Computed values

formula  space group  theory  calculated bandgap [eV]
monoclinic AlGaTe3  P21/m, #11  HSE06+D3(BJ)  1.12